Calculated properties

| Formula | Space group | Functional | Energy of mixing from TaAs and TaP in the I41md structure [meV/atom] |
|---|---|---|---|
| Ta4AsP3 | C2 | PBEsol | 11.34 |